{"compound": "monoclinic Cu1 S1 Te1 Y1", "space_group": "P21/c", "method": "DD-r²SCANH with spin-orbit coupling", "calculated band gap [eV]": 1.00}
{"compound": "rhombohedral F6 Ni1 Pb1", "space_group": "R-3", "method": "HSE06", "calculated band gap [eV]": 3.38}
{"compound": "tetragonal Ag1 Al1 Cd2 Te4", "space_group": "I-42m", "method": "DD-r²SCANH with spin-orbit coupling", "calculated band gap [eV]": 1.90}
{"compound": "La(CN2)F", "space_group": "Cmcm", "method": "evGW0", "calculated band gap [eV]": 5.87}
{"compound": "tetragonal Ag2 Ge1 Mg1 S4", "space_group": "I-4", "method": "DD-RSH-CAM with spin-orbit coupling", "calculated band gap [eV]": 3.08}
{"compound": "tetragonal In2 Sb1 Ti5", "space_group": "I4/mcm", "method": "r²SCAN", "calculated band gap [eV]": 0.00}
{"compound": "orthorhombic Al16 Nb1 O40 Ti7", "space_group": "Fmm2", "method": "HSE06", "calculated band gap [eV]": 0.31}
{"compound": "rhombohedral Ga2 O6 Sr3", "space_group": "R-3", "method": "HSE06", "calculated band gap [eV]": 4.46}
{"compound": "tetragonal O11 Pb9 Ti1", "space_group": "P4", "method": "G0W0 with spin-orbit coupling", "calculated band gap [eV]": 2.67}
{"compound": "hexagonal Co1 Zr36", "space_group": "P-6m2", "system": "nonmagnetic calculation", "method": "r²SCAN", "calculated band gap [eV]": 0.00}
{"compound": "monoclinic Ba2 S4 Sn1", "space_group": "P21/c", "method": "DD-r²SCANH with spin-orbit coupling", "calculated band gap [eV]": 3.67}
{"compound": "monoclinic Hf1 O4 V1", "space_group": "P2/c", "method": "HSE06", "calculated band gap [eV]": 2.77}
{"compound": "tetragonal Ga3 Rh1", "space_group": "P42/mnm", "method": "HSE06", "calculated band gap [eV]": 0.00}
{"compound": "monoclinic Al3 In1 N4", "space_group": "Cm", "method": "HSE06", "calculated band gap [eV]": 3.50}
{"compound": "orthorhombic Bi1 In1 O2", "space_group": "Imma", "method": "r²SCAN+rVV10", "calculated band gap [eV]": 0.00}
{"compound": "HfSnO4", "space_group": "P2/c", "method": "r²SCANh", "calculated band gap [eV]": 5.13}